First-principles data

AgCrO₂F₂ in #11 by r²SCAN+U -> F_vib(50 K) 56 meV per atom, F_vib(100 K) 53 meV per atom, F_vib(200 K) 40 meV per atom, F_vib(298 K) 19 meV per atom, F_vib(600 K) -85 meV per atom, F_vib(1000 K) -279 meV per atom
L12 ScPt3 in Pm-3m by r2SCAN -> ħΩ_p 5.0 eV, ⟨v_F²⟩^(1/2) 0.45 ×10⁶ m/s, ω_log 13 meV, Allen–Dynes root-mean-square phonon frequency ω_2 15 meV, electron-phonon coupling constant λ times mean square phonon energy 70 meV², phonon energy at which the cumulative electron-phonon coupling λ(ω) reaches half its total 13 meV